Calculated properties

PBEsol ΔSCF on r2SCAN geometries run on Ge (germanium), substitutional Ga atom (GaGe), at the measured lattice, charge -1, atom: Ge with 1 Ga at 2.42 Å and 3 Ge at 2.44 to 2.45 Å, 2.4 Å from the defect (remark: such values missed their lab check; one k-point can split like atoms by about 0.3 eV) finished: Ge 2p binding energy shift with respect to the pristine bulk = -0.47 eV